First-principles data

We ran r2SCAN on Cd substituting for Zn in YIrZn [P31m] (1 in 9) and found that its lattice constant a is 7.128 Å, its lattice constant c is 3.914 Å, its mean distance from the doped site to its 12 nearest neighbours is 3.030 Å and its change in volume per atom is 1.196 %.
When Mg2Sc2Ag3Zn [P-4m2, tetragonal] is calculated with r2SCAN, the lattice constant a is 4.711 Å and the lattice constant c is 6.692 Å.
We ran r2SCAN on YPt4GaAl2 [R-3m, rhombohedral] and found that its lattice constant a is 4.255 Å and its lattice constant c is 25.86 Å.
When Sr2N2I [C2/c, monoclinic] is calculated with r2SCAN, the lattice constant a is 15.82 Å, the lattice constant b is 4.270 Å and the lattice constant c is 7.005 Å.
We ran r2SCAN on P substituting for As (site 1 of 2) in K2Mo3As3 [P-6m2] (1 in 12) and found that its lattice constant a is 10.16 Å, its lattice constant c is 4.432 Å, its mean distance from the doped site to its 4 nearest neighbours is 2.517 Å and its change in volume per atom is -0.435 %.
When the point defect Cd_Al (11-fold site) in Cu2Al3 [P-3m1, trigonal] (substituted fraction x = 1/18) is calculated with r2SCAN, the lattice constant a is 4.121 Å, the lattice constant c is 5.003 Å, the mean distance from the doped site to its 11 nearest neighbours is 2.782 Å and the change in volume per atom is 1.315 %.
When Pb4SnSe5 [C2/m, monoclinic] is calculated with r2SCAN, the lattice constant a is 7.529 Å, the lattice constant b is 4.347 Å and the lattice constant c is 17.93 Å.
We ran r2SCAN on LaZnF5 [C2/c, monoclinic] and found that its lattice constant a is 9.330 Å, its lattice constant b is 6.762 Å and its lattice constant c is 7.968 Å.
We ran r2SCAN on La3Ga3Al [P-1, triclinic] and found that its lattice constant a is 4.645 Å, its lattice constant b is 6.070 Å and its lattice constant c is 14.00 Å.
We ran r2SCAN on Hg substituting for Ga in AgGaTe2 [I-42d] (1 in 8) and found that its lattice constant a is 6.334 Å, its lattice constant c is 12.36 Å, its mean distance from the doped site to its 4 nearest neighbours is 2.811 Å and its change in volume per atom is 0.927 %.
We ran r2SCAN+D3(BJ) on Bi substituting for Pb in 4H-PbI2 [P63mc] (25% Bi) and found that its lattice constant a is 4.679 Å, its lattice constant c is 13.72 Å, its mean distance from the doped site to its 6 nearest neighbours is 3.183 Å and its change in volume per atom is 0.830 %.
When the point defect As_Cu in CuMoO4-III (substituted fraction x = 1/4) is calculated with r2SCAN (remark: not the ground state), the lattice constant a is 4.714 Å, the lattice constant b is 4.954 Å, the lattice constant c is 5.806 Å, the mean distance from the doped site to its 4 nearest neighbours is 1.996 Å and the change in volume per atom is 1.418 %.
When MgSc2CSb [P2/m, monoclinic] is calculated with r2SCAN, the lattice constant a is 4.340 Å, the lattice constant b is 4.568 Å and the lattice constant c is 4.561 Å.
We ran r2SCAN on the point defect Mg_Ti (3-fold site) in Ti3ZnC2 [P6_3/mmc, hexagonal] (substituted fraction x = 1/24) and found that its lattice constant a is 3.067 Å, its lattice constant c is 18.61 Å, its mean distance from the doped site to its 3 nearest neighbours is 2.227 Å and its change in volume per atom is 0.589 %.
When Ru substituting for Ir in CaIrO4 [P21/c] (1 in 4) is calculated with r2SCAN, the lattice constant a is 5.382 Å, the lattice constant b is 5.139 Å, the lattice constant c is 5.146 Å, the mean distance from the doped site to its 6 nearest neighbours is 1.930 Å and the change in volume per atom is 0.031 %.
We ran r2SCAN on Bi substituting for As in AgAsS [Pnma] (1 in 8) and found that its lattice constant a is 12.09 Å, its lattice constant b is 3.963 Å, its lattice constant c is 6.027 Å, its mean distance from the doped site to its nearest neighbour is 2.510 Å and its change in volume per atom is 2.691 %.